First-principles data

| Compound | Space group | Case | Method | Remark | Result |
|---|---|---|---|---|---|
| Pt₃SSe₂Te₃ | P3m1, trigonal | - | SCAN | doubtful: it includes the strain energy of another functional's geometry | ΔHf -0.5 eV per atom |
| LaGaN₂ | P3₁21, trigonal | -3.6% uniaxial strain along [0001], other dimensions held | GGA-PBEsol | - | me* 1.17 m_0 |
| Y2Mn3NiSi4 | P-4m2 | - | LDA | - | DOS near EF (about ±0.2 eV) 0.642 states/eV per atom; maximum local spin moment 1.871 Bohr magnetons |
| W₂Fe₆SiGe₃ | I4mm, tetragonal | +1.2% biaxial strain in the (001) plane | r²SCAN | - | cell parameter a 3.975 angstrom; c-axis lattice parameter 18.07 angstrom; density 11.04 g/cc; mean distance to the closest neighbouring atom 2.440 angstrom; shortest Ge–X distance (X in the first shell) 2.385 angstrom; d_max from Ge to its first coordination shell 2.474 angstrom |
| Nb₂Se | P4/nmm, tetragonal | +1% biaxial strain in the (001) plane | r2SCAN+D3(BJ) | - | DOS near EF (about ±0.2 eV) 0.573 states/eV per atom; E(ε) − E(0) 4.040 meV atom⁻¹; average in-plane normal stress (+ tensile, − compressive) 3.437 GPa |
| Ni₈B₃C | P422, tetragonal | - | HSE | - | calculated Eg 0.0 eV |
| NaLi2Y3S6 | C2/m | - | PET-OMat-S (machine-learned potential) | - | G_Hill 27.68 GPa; VRH Young's modulus 69.16 GPa; isotropic Poisson ratio (VRH) 0.249; longitudinal sound speed in the polycrystalline material 5.075 km/s; vt (polycrystal) 2.934 km/s; Debye temperature from elastic wave velocities 349.6 K |
| ZrPtSSe3 | Cm | - | HSE06+D3 | - | density 6.754 g/cc; mean distance to the closest neighbouring atom 2.498 angstrom; cell parameter a 12.37 angstrom; b-axis lattice constant 3.692 angstrom; c-axis lattice parameter 6.075 angstrom; lattice parameter β (conventional cell) 100.2 ° |